DFT results

Within HSE06+D3, ZrSe2Br2 in C2/m (-1.2% biaxial strain in the (001) plane) is found to have a maximum first-shell Zr–neighbour separation r_max of 2.801 Å and a strain along the (001) plane normal of 0.699 %.
Within DFT-r2SCAN, Zr4CN in Cmmm (+1% biaxial strain in the (010) plane) is found to have a maximum first-shell Zr–neighbour separation r_max of 2.317 Å and a strain along the (010) plane normal of -0.610 %.
Within DFT-r2SCAN, ordered Hf0.2Zr0.8 in No. 71 ((010)-plane biaxial strain: +2%) is found to have a maximum first-shell Zr–neighbour separation r_max of 3.393 Å and a strain along the (010) plane normal of -1.256 %.
Within DFT-r2SCAN, ordered Zr0.5Ti1.5N in No. 74 (P = 2 GPa) is found to have a maximum first-shell Zr–neighbour separation r_max of 2.230 Å and a relative change in volume ΔV/V0 of -0.966 %.
MoZr5 in No. 12 ((001)-plane biaxial strain: -1.2%) was studied in DFT-r2SCAN, where its maximum first-shell Zr–neighbour separation r_max equals 3.717 Å and its strain along the (001) plane normal equals 1.142 %.
Zr3SiSe in Cmcm was studied in DFT-r2SCAN, where its maximum first-shell Zr–neighbour separation r_max equals 2.807 Å.
Within r2SCAN+D3(BJ), Sn2ZrS2Se4 in No. 12 (P = 2 GPa) is found to have a maximum first-shell Zr–neighbour separation r_max of 2.719 Å and a relative change in volume ΔV/V0 of -5.749 %.
Within DFT-r2SCAN, HfZrCoNi in Amm2 is found to have a maximum first-shell Zr–neighbour separation r_max of 2.716 Å.
Ga4Pt2ZrHf in No. 38 (P = 12 GPa) was studied in DFT-r2SCAN, where its maximum first-shell Zr–neighbour separation r_max equals 3.480 Å and its relative change in volume ΔV/V0 equals -6.371 %.
Within DFT-r2SCAN, ZrScRh10 in C2/m (-2.25% uniaxial strain along [100]) is found to have a maximum first-shell Zr–neighbour separation r_max of 2.825 Å and an avg. transverse strain εT of 0.825 %.
Within r2SCAN+D3(BJ), ZrSe2I2 in C2/m (+1% biaxial strain in the (001) plane) is found to have a maximum first-shell Zr–neighbour separation r_max of 3.067 Å and a strain along the (001) plane normal of -0.495 %.
Within r2SCAN+D3(BJ), Zr3S3SeTe2 in Cm (-1.5% biaxial strain in the (001) plane) is found to have a maximum first-shell Zr–neighbour separation r_max of 2.938 Å and a strain along the (001) plane normal of 0.716 %.